Calculated properties

crystal; case; functional; remark; CBM depth below vacuum [eV]
lithium bromide LiBr; two-dimensional structure; PBE+D4; -; 1.91
GeInSbTe4; two-dimensional structure, on the lattice of GeBiSbTe4; DFT (PBE); doubtful; 5.05
gallium sulfide GaS; two-dimensional structure; DFT (PBEsol); -; 3.80
platinum sulfide PtS2; two-dimensional structure; r2SCAN meta-GGA; -; 4.63
AgBiPCl; two-dimensional structure, +1% biaxial strain in its plane; DFT (PBEsol); doubtful; 3.93
Ge2NCl; two-dimensional structure, -1% biaxial strain in its plane; DFT (PBE); -; 4.09
ordered In0.75Ga0.25S; two-dimensional structure, +0.5% biaxial strain in its plane; PBE+D3; doubtful; 4.32
tin platinum selenide SnPtSe4; two-dimensional structure, on the lattice of SnPtS4; DFT (PBE); -; 4.68
PbBr2; sheet; DFT (PBEsol); -; 4.27
WSeS; two-dimensional structure, +2.25% uniaxial strain along a shortest lattice vector, other dimensions held; HSE06@PBE; doubtful; 3.44
ZrSSe; two-dimensional structure; DFT (PBE); -; 5.16
calcium chloride CaCl2; two-dimensional structure, +3% uniaxial strain in its plane, at right angles to a shortest lattice vector; r2SCAN+D3(BJ); -; 2.09
ordered SnSe0.25S1.75; two-dimensional structure; DFT (PBE); doubtful; 5.24
GeBiSbS4; two-dimensional structure, +1.6% biaxial strain in its plane; LAK; doubtful; 5.94
zirconium tin sulfide ZrSn2S6; two-dimensional structure, -1% biaxial strain in its plane; DFT (PBEsol); -; 5.73
Sn4S3Se; sheet; rev-vdW-DF2; -; 3.52
Sb2STe2; two-dimensional structure; DFT (PBE); doubtful; 4.74
LaOBiS2; two-dimensional structure, +1.6% biaxial strain in its plane; revPBE+D3(BJ); -; 4.27
ordered In0.5Ga0.5Te; two-dimensional structure; HSE06 hybrid DFT; -; 3.89
ZrPtS2Se2; two-dimensional structure, +4.5% uniaxial strain along a shortest lattice vector, other dimensions held; MS2; doubtful; 5.22
Sb2Te3; two-dimensional structure, +2% biaxial strain in its plane; r2SCAN meta-GGA; -; 4.56
Sb2S3; two-dimensional structure, +2% biaxial strain in its plane; BLYP+D3; -; 4.76
MoSe2; sheet, on the lattice of MoS2; DFT-LDA; -; 4.04
SbGaSe2Te; two-dimensional structure, +1% biaxial strain in its plane; r2SCAN meta-GGA; doubtful; 4.30